| Compound | Case | Theory | Remark | Core-level In 3d binding-energy shift (relative to its element's mean in the defect-free film) [eV] |
|---|---|---|---|---|
| amorphous InZnO_x (In/Zn = 5/1) | In atom (neighbours O at 2.10, 2.15, 2.20 and 2.20 Å; H at 1.82 Å; nearest metal Zn at 3.28 Å; 1.82 Å from the defect) at an O vacancy holding two H (charge 0; as two H on metals; the missing O was bonded to 3 In; nearest metals In at 1.8 Å, In at 2.3 Å, In at 2.4 Å, In at 3.1 Å and In at 3.3 Å) | r2SCAN ΔSCF | not checked against measurements; a learned potential made the glass | 0.39 |